[r2SCAN meta-GGA] Ca6CuSn2N in Fm-3m, temperature: 600, doping: 19: Fermi surface complexity factor at an electron concentration of 10¹⁹ cm⁻³ and 600 K = 3.3, best-to-worst-axis S²σ ratio at 600 K, at the electron concentration that maximises the best-axis S²σ = 1.0, Nv*K* (p-type, 10¹⁹ cm⁻³, 600 K) = 9.7, thermoelectric power factor (PF) anisotropy ratio, best/worst axis, with hole doping optimised for the best axis (T = 600 K) = 1.0